Br/Si(111), coverage 11.7 Br nm⁻², adsorbed on the clean 2×2 adatom/rest-atom reconstruction, 1.53 nm² cell; r²SCAN+rVV10 (remark: a rebuilt layer, which a real surface needn't reach; this coverage is unstable against its neighbours, or a lower structure was missed); mean Bader charge before the modification (surface Si bonded to 1 Br of the added atoms) 0.04 e; mean length of the intact back bonds to Si before the modification (surface Si bonded to 1 Br of the added atoms) 2.389 Å; mean length of the intact back bonds to Si after the modification (surface Si bonded to 1 Br of the added atoms) 2.357 Å
4H-SiC(0001̄):H (one H per top C atom) following adsorption of 6.1 HF per square nanometre, 0.98 nm² cell; r²SCAN+rVV10 (remark: a rebuilt layer, which a real surface needn't reach; on the hexagonally stacked one of this polytype's two terraces); mean Bader charge before the modification (lifted surface Si bonded to 3 F of the added atoms) 2.91 e; mean Bader charge after the modification (lifted surface Si bonded to 3 F of the added atoms) 3.27 e; mean length of the intact back bonds to C before the modification (lifted surface Si bonded to 3 F of the added atoms) 1.873 Å; mean length of the intact back bonds to C after the modification (lifted surface Si bonded to 3 F of the added atoms) 1.827 Å